Computed values

- PtNi2Si4 (space group R-3m, #166): r2SCAN density of states N(E) averaged over approximately E_F ± 0.2 eV 0.256 states/eV per atom
- AgIn (space group P2_1/m, #11): HISS density of states N(E) averaged over approximately E_F ± 0.2 eV 0.260 states/eV per atom, ⟨v_F⟩ 12.31 10⁵ m/s
- Ti2Ni3Si4 (space group Cmce, #64), (110) surface plane, t_film = 9.4 Å: BEEF-vdW density of states N(E) averaged over approximately E_F ± 0.2 eV 0.474 states/eV per atom
- Pd13Si2 (space group P-1), (100) surface, 9.7 Å film: vdW-DF2 density of states N(E) averaged over approximately E_F ± 0.2 eV 0.909 states/eV per atom